First-principles data

Pd2As (P-62m) by DFT-r2SCAN => solar-weighted absorptance of a planar surface 41 %, −Re(ε)/Im(ε) at a wavelength of 800 nm 0.00, reflectance at 800 nm 58 %, luminous transmittance in daylight (10 nm film) 25 %, reflectance difference between polarizations at 800 nm 1 points
Heusler ScPt2Sn by DFT-r2SCAN => solar-weighted absorptance of a planar surface 36 %, −Re(ε)/Im(ε) at a wavelength of 633 nm 1.19, reflectance at 633 nm 67 %, luminous transmittance in daylight (10 nm film) 53 %, reflectance difference between polarizations at 633 nm 0 points, middle principal plasma frequency normalised by the highest 1
Pd3Sb (Fm-3m) by DFT-r2SCAN => solar-weighted absorptance of a planar surface 34 %, −Re(ε)/Im(ε) at a wavelength of 800 nm 1.24, reflectance at 800 nm 73 %, luminous transmittance in daylight (10 nm film) 50 %, reflectance difference between polarizations at 800 nm 0 points
CuMgS4 (P2_1/c, no. 14) by DFT-r2SCAN => solar-weighted absorptance of a planar surface 69 %, −Re(ε)/Im(ε) at a wavelength of 633 nm 0.00, reflectance at 633 nm 9 %, luminous transmittance in daylight (10 nm film) 86 %, reflectance difference between polarizations at 633 nm 4 points, middle principal plasma frequency normalised by the highest 0.82
Y4PtTe3 (Pm-3m, no. 221) by DFT-r2SCAN => solar-weighted absorptance of a planar surface 55 %, −Re(ε)/Im(ε) at a wavelength of 633 nm 0.00, reflectance at 633 nm 23 %, luminous transmittance in daylight (10 nm film) 69 %
BaPt2B2 (I4/mmm, no. 139) by DFT-r2SCAN => solar-weighted absorptance of a planar surface 51 %, −Re(ε)/Im(ε) at a wavelength of 633 nm 0.00, reflectance at 633 nm 46 %, luminous transmittance in daylight (10 nm film) 32 %, reflectance difference between polarizations at 633 nm 10 points
RaNi2As2 (I4/mmm, no. 139) by DFT-r2SCAN => solar-weighted absorptance of a planar surface 50 %, luminous transmittance in daylight (200 nm film) 0.0 %
BaMg2In2 (I4/mmm, no. 139) by DFT-r2SCAN => solar-weighted absorptance of a planar surface 43 %, −Re(ε)/Im(ε) at a wavelength of 300 nm 0.85, reflectance at 300 nm 59 %, luminous transmittance in daylight (10 nm film) 30 %, reflectance difference between polarizations at 300 nm 9 points, middle principal plasma frequency normalised by the highest 0.81
BiTiS2 (R-3m, no. 166) by DFT-r2SCAN => solar-weighted absorptance of a planar surface 42 %, −Re(ε)/Im(ε) at a wavelength of 633 nm 0.19, reflectance at 633 nm 43 %, luminous transmittance in daylight (10 nm film) 44 %, reflectance difference between polarizations at 633 nm 32 points, middle principal plasma frequency normalised by the highest 1
MgPdAl (P4/nmm, no. 129) by DFT-r2SCAN => solar-weighted absorptance of a planar surface 22 %, −Re(ε)/Im(ε) at a wavelength of 800 nm 1.06, reflectance at 800 nm 80 %, luminous transmittance in daylight (10 nm film) 33 %, reflectance difference between polarizations at 800 nm 3 points, middle principal plasma frequency normalised by the highest 1
Mg9Pd2Pb (P4/mmm, no. 123) by DFT-r2SCAN => solar-weighted absorptance of a planar surface 21 %, −Re(ε)/Im(ε) at a wavelength of 532 nm 1.57, reflectance at 532 nm 80 %, luminous transmittance in daylight (10 nm film) 20 %
SrPtIn2 (Cmcm, no. 63) by DFT-r2SCAN => solar-weighted absorptance of a planar surface 42 %, −Re(ε)/Im(ε) at a wavelength of 300 nm 0.64, reflectance at 300 nm 51 %, luminous transmittance in daylight (10 nm film) 29 %
niobium ditelluride (R-3m, no. 166) by r2SCAN+rVV10 => solar-weighted absorptance of a planar surface 58 %, a* minus b* in the CIE L*a*b* colour space 1
TlHfS2 (P63/mmc) by DFT-r2SCAN => solar-weighted absorptance of a planar surface 59 %, luminous transmittance in daylight (200 nm film) 1 %
SnTaS2 (P6_3/mmc, no. 194) by DFT-r2SCAN => solar-weighted absorptance of a planar surface 48 %, −Re(ε)/Im(ε) at a wavelength of 633 nm 0.25, reflectance at 633 nm 53 %, luminous transmittance in daylight (10 nm film) 48 %
Lu5PtTe4 (R-3m, no. 166) by r2SCAN+rVV10 => solar-weighted absorptance of a planar surface 50 %